With HSE, we obtain for a Ti atom occupying a Hf lattice site (Ti_Hf) in ordered Hf0.5Zr0.5O2 [Pc, No. 7] (total magnetic moment 2 μB for q = +2 and 1 μB for q = +1) (remark: the same atoms are lower as another defect; the host also self-traps holes; such barriers missed their lab check, and real ones can be far lower) a classical h⁺ capture barrier (CCD curve crossing, q_initial = +1) of 0.13 eV.

With DD-r2SCAN, we obtain for a F interstitial defect adjacent to an Al atom occupying a Ga lattice site (F_i–Al_Ga) in monoclinic InGaZnO4 [P2/m, No. 10] (cation-ordered structure, total magnetic moment 2 μB for q = +1 and 1 μB for q = 0) (remark: the same atoms are lower as another defect; from an extrapolated curve; such barriers missed their lab check, and real ones can be far lower) an electron capture barrier Eb (classical, CCD, initial charge state q = +1) of 0.49 eV, a Marcus barrier height for electron trapping at the defect with charge +1 of 0.55 eV, a classical h⁺ capture barrier (CCD curve crossing, q_initial = 0) of 0.01 eV and an Eb (Marcus), hole capture, q = 0 of 0.01 eV.

With HISS, we obtain for a P atom occupying a Se lattice site (P_Se) in zinc-blende ZnSe [F-43m, No. 216] (total magnetic moment 1 μB for q = 0 and 0 μB for q = -1) (remark: such barriers missed their lab check, and real ones can be far lower) an electron capture barrier Eb (classical, CCD, initial charge state q = 0) of 0.76 eV.

Calculations on a F atom occupying an O lattice site adjacent to a C atom occupying an O lattice site (F_O–C_O) in α-quartz SiO2 [P3221, No. 154] (total magnetic moment 1 μB for q = 0 and 0 μB for q = -1) with r²SCAN (remark: such barriers missed their lab check, and real ones can be far lower) yield an electron capture barrier Eb (classical, CCD, initial charge state q = 0) of 0.70 eV, a Marcus barrier height for electron trapping at the defect with charge 0 of 0.72 eV, a classical h⁺ capture barrier (CCD curve crossing, q_initial = -1) of 1.57 eV and an Eb (Marcus), hole capture, q = -1 of 1.33 eV.

Calculations on Mg on Ga's site next to a vacancy of Ga in wurtzite GaN [P63mc] (net spin 2 μB at charge +2 and 1 μB at charge +1) with DD-r2SCAN (remark: the same atoms are lower as another defect; from an extrapolated curve; such barriers missed their lab check, and real ones can be far lower) yield an electron capture barrier Eb (classical, CCD, initial charge state q = +2) of 2.24 eV and a classical h⁺ capture barrier (CCD curve crossing, q_initial = +1) of 0.00 eV.

With HISS, we obtain for Cr on Ti's site in rutile TiO2 [P42/mnm] (net spin 2 μB at charge 0 and 3 μB at charge -1) (remark: depends on the cell's size; such barriers missed their lab check, and real ones can be far lower) an electron capture barrier Eb (classical, CCD, initial charge state q = 0) of 0.60 eV and a Marcus barrier height for electron trapping at the defect with charge 0 of 0.81 eV.

Calculations on Re on Mg's site in MgO [Fm-3m] (net spin 1 μB at charge +4 and 2 μB at charge +3) with r²SCAN (remark: an unsure charge correction; the carrier changes its orbital on the way; one charge would lose its carrier to a band; such barriers missed their lab check, and real ones can be far lower) yield a classical h⁺ capture barrier (CCD curve crossing, q_initial = +3) of 0.41 eV and an Eb (Marcus), hole capture, q = +3 of 0.40 eV.

With HSE, we obtain for N on O's site in rutile SnO2 [P42/mnm] (net spin 2 μB at charge +1 and 1 μB at charge 0) (remark: one charge is never the lowest (negative U); from an extrapolated curve; such barriers missed their lab check, and real ones can be far lower) an electron capture barrier Eb (classical, CCD, initial charge state q = +1) of 0.22 eV, a Marcus barrier height for electron trapping at the defect with charge +1 of 0.45 eV and an Eb (Marcus), hole capture, q = 0 of 0.14 eV.